First-principles data

* Zn<sub>2</sub>InAl<sub>3</sub>O<sub>8</sub> (zinc indium aluminum oxide) (No. 166), neutral oxygen vacancy defect (next to 3 Al and 1 Zn), 28-atom supercell: MS-B86bl computed largest spacing between adjacent energy levels near the Fermi level 1.623 eV, computed gap between the highest occupied and lowest unoccupied levels 1.623 eV
* MnSnSb2O8 (Cmmm), (010) surface, 3.4 Å film: r²SCAN (remark: not the ground state) specific surface energy 0.93 J/m^2